First-principles data

With rev-vdW-DF2, we obtain for CH₂NC(ads) on Ru(0001) a net Bader charge on the adsorbate of -0.49 e, a work function change on adsorption (one adsorbate per 1.02 nm²) of -0.77 eV and a highest harmonic wavenumber of the adsorbate of 3138 cm-1. With r2SCAN+rVV10, we obtain for GaMe3 adsorbed on α-cristobalite SiO2(101) with 4.9 F per nm² (coverage 0.61 per nm², intact) a net Bader charge on the adsorbate of 0.03 e and a vacuum level shift on adsorption of -0.01 eV. Calculations on C₆H₆ adsorbed on the Mo(110) surface precovered with 11.4 × 10^14 O atoms/cm² (1.75 nm² cell) with rev-vdW-DF2 (remark: the layer has a lower arrangement that the search missed) yield a net Bader charge on the adsorbate of -0.41 e, a work function change on adsorption of -0.63 eV and a highest harmonic wavenumber of the adsorbate of 3097 cm-1.